{"formula": "InGaZnO₄ with an amorphous structure", "case": "In atom (bonded to 6 O; 3.84 Å from the defect) at an O vacancy holding one H (charge +1; as H on metal; the missing O was bonded to 1 In and 3 Ga; nearest metals Ga at 2.0 Å, Ga at 2.3 Å, Ga at 2.4 Å, In at 2.5 Å and Ga at 3.7 Å)", "xc": "r2SCAN", "remark": "such values missed their lab check, which had only other elements; a learned potential made the glass", "¹¹⁵In NQCC (C_Q) [MHz]": -188, "electric field gradient asymmetry parameter": 0.44}
{"formula": "gas-phase dissociative ionization e⁻ + YCl3(NCMe) → YCl2(NCMe)⁺ + Cl + 2 e⁻", "case": "NCMe: acetonitrile", "xc": "r2SCAN-D4//ωB97X-D3(BJ)", "remark": "not checked against measurements", "0 K thermochemical threshold energy [eV]": 10.82}
{"formula": "Ru(0001) (clean surface)", "case": "ordered monolayer of the alkyne C20H38 (R-C≡CH → RCC* + ½ H2, R = octadecyl), surface density 5.29 molecules per nm², 1 in each cell", "xc": "rev-vdW-DF2", "remark": "this kind of calculation missed its lab check; such changes were mostly too negative", "change in work function after coating (Δφ) [eV]": -1.53}
{"formula": "monoclinic hafnia", "sg": "P2₁/c", "case": "Na_{Hf}, spin magnetic moments of 2 and 1 μB in charge states +1 and 0, respectively", "xc": "HISS", "remark": "the same atoms are lower as another defect; one vibration describes it poorly; such values missed their lab check", "effective phonon frequency ħΩ for charge state +1 in the +1/0 configuration coordinate diagram [meV]": 24, "mean number of phonons emitted (Huang–Rhys factor) on relaxing in charge state 0 from the charge +1 geometry": 64, "effective phonon frequency ħΩ for charge state 0 in the +1/0 configuration coordinate diagram [meV]": 23, "emission bandwidth at 0 K for electron capture by a center of charge +1 [eV]": 0.53}
{"formula": "dissociative ionization of gas-phase TaCl₃I by electron impact to give TaCl₃⁺ + I + 2e⁻", "xc": "CCSD(T)//ωB97X-D3(BJ)", "remark": "not checked against measurements", "0 K thermochemical threshold energy [eV]": 10.42}
{"formula": "perovskite-type SrTiO₃/SrSnO₃ superlattice with (111) interfaces", "case": "3/1 cation-plane stacking, zero stress, C2/m symmetry", "xc": "LDA", "remark": "not checked against measurements; its symmetry isn't settled", "calculated band gap [eV]": 2.50}
{"formula": "adlayer of Me-amd on Al-terminated θ-CuAl2(001)", "case": "1.83 nm² cell, Me-amd: N,N'-dimethylacetamidinate", "xc": "optB88-vdW//rev-vdW-DF2", "remark": "not checked against measurements", "adlayer formation energy per adsorbate at 0.5 nm⁻², from CH₄(g), NH₃(g) and H₂(g) [eV]": 2.18, "adlayer formation energy per adsorbate at 1.1 nm⁻², from CH₄(g), NH₃(g) and H₂(g) [eV]": 2.17, "adlayer formation energy per adsorbate at 1.6 nm⁻², from CH₄(g), NH₃(g) and H₂(g) [eV]": 2.20, "adlayer formation energy per adsorbate at 2.2 nm⁻², from CH₄(g), NH₃(g) and H₂(g) [eV]": 2.27, "adlayer formation energy per adsorbate at 2.7 nm⁻², from CH₄(g), NH₃(g) and H₂(g) [eV]": 2.33, "adlayer formation energy per adsorbate at 3.3 nm⁻², from CH₄(g), NH₃(g) and H₂(g) [eV]": 2.56}
{"formula": "bare Mo(110)", "case": "reaction MoOCl4 → MoOCl3* + Cl* at a full inhibitor layer of bis(dimethylamino)dimethylsilane (bound by SiMe2(NMe2)2 → SiC6H17N2* + ½ H2; 2.0 per nm²), less one molecule per cell,, 1.54 nm² cell", "xc": "rev-vdW-DF2//r2SCAN+rVV10", "remark": "not checked against measurements", "energy of the transition state with respect to the separated reactants [eV]": -5.93, "transition-state energy relative to the adsorbed state [eV]": 0.05}
{"formula": "initially bare Cu(111), after adsorbing 18.2 O per nm²", "case": "reaction H2O(g) → O(surface) + H2(g), 0.66 nm² cell", "xc": "r2SCAN+rVV10", "remark": "this method missed its lab check; a rebuilt layer, which a real surface needn't reach; r2SCAN+rVV10's magnetism here may be an artefact", "mean differential reaction energy over the range from zero to this coverage [eV]": 0.94}
{"formula": "wz-GaN:Ca,Ta with 8.33% Ca and 4.17% Ta as percentages of all cation sites", "case": "fully relaxed, single Ga₄₂Ca₄Ta₂N₄₈ SQS, single domain", "xc": "r2SCAN", "remark": "not checked against measurements", "second-order elastic constant C11 [GPa]": 305, "second-order elastic constant C12 [GPa]": 126, "second-order elastic constant C13 [GPa]": 106, "second-order elastic constant C33 [GPa]": 310, "second-order elastic constant C44 [GPa]": 83}
{"formula": "amorphous phase of In-Ga-Zn-O with 2:1:1 cation stoichiometry", "case": "O atom (neighbours Zn at 1.90 Å (which has 4 O), In at 2.09 Å (6 O), In at 2.15 Å (7 O)), defect-free, melt-quenched sample 2, broadened by 1 eV, energy scale aligned to the experimental peak of ZnO", "xc": "r2SCAN with half a core hole", "remark": "not checked against measurements; a learned potential made the glass", "O K-edge XAS peak cross-section (1st of 4 peaks) [Mb]": 0.78, "peak absorption cross section at the oxygen K edge (2nd peak out of 4) [Mb]": 1.15, "maximum cross-section of the 3rd of 4 peaks in the O K-edge absorption spectrum [Mb]": 0.45, "σ_abs at the 4th of 4 O K-edge maxima [Mb]": 0.40}
{"formula": "N₂ neutral loss (CuCl(N₂)⁻ → CuCl⁻, gas phase)", "xc": "ωB97M-V//ωB97X-D3(BJ)", "remark": "not checked against measurements", "fragmentation energy at 0 K [eV]": 0.18}